DFT results

* HfNb2Al2 (#127): r²SCAN-L near-Fermi-level density of states (DOS, window half-width ≈ 0.4 eV) 0.672 states/eV per atom
* Zn2Ga3AlIn2 (#12): HSE06 near-Fermi-level density of states (DOS, window half-width ≈ 0.4 eV) 0.308 states/eV per atom
* Sc7BCl12 (R-3): HSE06 near-Fermi-level density of states (DOS, window half-width ≈ 0.4 eV) 0.369 states/eV per atom
* ordered W0.375Mo0.625 (#99): optPBE-vdW near-Fermi-level density of states (DOS, window half-width ≈ 0.4 eV) 0.628 states/eV per atom